DFT results

gaseous CoCp(OH2)⁺, quartet, cation of: aqua(cyclopentadienyl)cobalt by ωB97M-V//ωB97X-D3(BJ) (remark: the doublet is spin-contaminated, so the true gap may differ much) => Eel(doublet) − Eel(quartet) 0.53 eV
a-InGaZnO4 at a low density of 5.53 g/cm³, In atom (neighbours O at 2.12, 2.15, 2.26 and 2.28 Å; H at 1.72 Å; nearest metal Zn at 3.24 Å; 1.72 Å from the defect) at interstitial H (charge -1; as H on metal; nearest metals In at 1.7 Å, Ga at 2.9 Å, In at 2.9 Å, Ga at 3.4 Å and Ga at 3.5 Å) by LAK ΔSCF on r2SCAN geometries (remark: not checked against measurements; a learned potential made the glass; usually not the lowest form at this charge; includes a lasting rearrangement of the glass; without the cell's charged background, about 0.2 eV higher per unit of positive charge) => core-electron binding energy shift ΔCEBE of In 3d from the In mean in the defect-free film -0.23 eV
Mo(110) + 5.4 Cl nm⁻² (terrace), etch step *MoOCl2 + *Cl → MoOCl3(g) (the Mo is an adatom, and takes Cl from the terrace), 1.12 nm² cell by r2SCAN+rVV10 (remark: a structure isn't fully relaxed; the saddle may be that of another motion) => zero-point correction to the activation barrier (from an intermediate) -0.02 eV
alpha-Al2O3 (space group R-3c, rhombohedral), Mo at the Al position, in its lowest form at each charge by DD-r2SCAN (remark: the supercell may bias an open shell's anisotropy; not checked against measurements) => P_min (q = 0), lowest principal value of the elastic dipole tensor Pij (P > 0 for expansion) 14.6 eV, middle principal value of the elastic dipole tensor Pij at q = 0 (positive = expands the crystal) 16.8 eV, highest principal component of the elastic dipole tensor, P_max (charge state 0, positive for expansion of the host) 16.8 eV
isolated neutral Ne–I atom pair, lowest electronic state found, classical scattering by the repulsive part of the potential, by centre-of-mass energy by scalar-relativistic r2SCAN (remark: not checked against measurements) => momentum transfer cross-section σmt at a collision energy of 100 eV 3.49 Å², momentum transfer cross-section σmt at a collision energy of 300 eV 2.13 Å², momentum transfer cross-section σmt at a collision energy of 1000 eV 1.05 Å², momentum transfer cross-section σmt at a collision energy of 3000 eV 0.489 Å²
gas-phase reaction TiBr4 + HF → TiFBr3 + HBr by PBE0-D3(BJ) => transition-state imaginary wavenumber (magnitude) 549 cm^-1, breaking F-H bond length in the transition state 1.209 Å, breaking Ti-Br bond length in the transition state 2.764 Å, interatomic distance between bromine and hydrogen in the transition state, for the bond that forms 1.625 Å, interatomic distance between titanium and fluorine in the transition state, for the bond that forms 1.943 Å
elementary step SiBr2I2* + * → SiBrI2* + Br* on tetragonal WSi2(112) with Si termination by harmonic transition-state theory on rev-vdW-DF2 (remark: this method missed its lab check on barriers) => log₁₀(k_−1/s⁻¹), reverse step, per site with θ = 1 for each reacting adsorbate, T = 300 °C 0.8, log10 of the probability of reaction per surface impingement from the gas at 300 °C 0.0
gas-phase reaction Al(CH3CH(CH2)CH3)I2 → Al(CH3CH(CH2)CH3)I + I by a collision-limit estimate on ωB97M-V//PBE0-D3(BJ) with Lindemann falloff (remark: not checked against measurements) => log k upper limit (base 10, k in s⁻¹) at 300 °C and 100 Pa N2 -14.0